First-principles data

Within DFT-r2SCAN, Zn3MoO5 [P3] is found to have a formation energy of -1.70 eV per atom. Within DFT-r2SCAN, Mg3TiO5 [Pbam] is found to have a formation energy of -3.04 eV per atom. Within r²SCAN+rVV10, MgAlSb [Cmcm] is found to have a formation energy of -0.13 eV per atom. Within DFT-r2SCAN, Zn3PtO5 [Pmma] (spin-restricted) is found to have a formation energy of -1.31 eV per atom.